Computed values

1. Ge–Si bond cleavage in Ge(OH)F2-SiH3 (a cluster model of SiGe) by HF2⁻ in aqueous solution, 3 further explicit waters, etchant at 1 mol/L, associative path: LC-ωPBE-D3(BJ)/SMD//B3LYP-D4 (remark: this method missed its lab check; the change with temperature is unreliable; ωB97M-V's barriers for Ge and SiGe are far above those from measured etch rates) log10(k_Eyring/s⁻¹) per bond at 80 °C with 1 mol/L etchant -12.6
2. aqueous oxidation of the Si-As bond of SiH2(OH)-AsH2 (a cluster model of arsenic-doped silicon) by H2O2 with HF, 3 further explicit waters, etchant at 1 mol/L, its parts already together, multistep oxidation: ωB97M-V/C-PCM//B3LYP-D4 (remark: this method missed its lab check; the change with temperature is unreliable) log10(k_Eyring/s⁻¹) per bond at 80 °C with 1 mol/L pre-associated etchant -0.9
3. Hf–O rupture in Hf(OH)3–OZr(OH)3 by H3O⁺-accompanied HF in aqueous medium (cluster model, doped or mixed HfO2), 3 further explicit waters, etchant at 1 mol/L, its parts already together, a path on which the metal first binds the new group: LC-ωPBE-D3(BJ)/SMD//B3LYP-D4 (remark: this method missed its lab check; the change with temperature is unreliable; the metal has fewer neighbors than in many solids, so may react far more easily than its film; the metal may hold too few waters; ωB97M-V's barriers on metals are below measured ones; forms with a further bridge, which can be much lower, were left out) log10(k_Eyring/s⁻¹) per bond at 80 °C with 1 mol/L pre-associated etchant 4.1
4. wet-etch step in which aqueous OH⁻ cleaves Si(OH)3-F at the Si-F bond, 1 further explicit water, etchant at 1 mol/L, associative path: PBE0-D3(BJ)/SMD//B3LYP-D4 (remark: this method missed its lab check; the change with temperature is unreliable; with so few waters the barrier may be far off) log10(k_Eyring/s⁻¹) per bond at 80 °C with 1 mol/L etchant 5.5
5. splitting of the silicon model compound SiH2(SiH3)-SiH3 at the Si-Si bond by the HF2⁻ anion in water, 6 further explicit waters, etchant at 1 mol/L, associative path: r²SCAN-D4/SMD//B3LYP-D4 (remark: this method missed its lab check; the change with temperature is unreliable; rough, as its top isn't a saddle) log10(k_Eyring/s⁻¹) per bond at 80 °C with 1 mol/L etchant -6.1
6. Hf–O bond rupture upon HF2⁻ attack on the Hf-silicate model compound Hf(OSiH3)2(OH)-OSiH3 in aqueous media, 3 further explicit waters, etchant at 1 mol/L, a path on which the metal first binds the new group: PBE0-D3(BJ)/SMD//B3LYP-D4 (remark: this method missed its lab check; the change with temperature is unreliable; the metal has fewer neighbors than in many solids, so may react far more easily than its film; the metal may hold too few waters; ωB97M-V's barriers on metals are below measured ones; forms with a further bridge, which can be much lower, were left out) log10(k_Eyring/s⁻¹) per bond at 80 °C with 1 mol/L etchant 4.2
7. oxidation of the Si–H bond in the silicon cluster model SiH(SiH3)(OH)–H by aqueous H2O2, 3 further explicit waters, etchant at 1 mol/L, multistep oxidation: LC-ωPBE-D3(BJ)/SMD//B3LYP-D4 (remark: this method missed its lab check; the change with temperature is unreliable) log10(k_Eyring/s⁻¹) per bond at 80 °C with 1 mol/L etchant -9.5
8. aqueous cleavage of the Si-O bond of Si(CH3)2-O in the ring Si(CH3)2O(SiH2O)3 (a cluster model of a low-k organosilicate) by water, 3 further explicit waters, in pure water, direct path with no adduct: r²SCAN-D4/SMD//B3LYP-D4 (remark: this method missed its lab check; the change with temperature is unreliable) log10 of the Eyring rate constant per bond (s⁻¹) in pure water at 80 °C -6.2, log10 of the Eyring rate constant per bond (s⁻¹) in pure water at 160 °C -4.5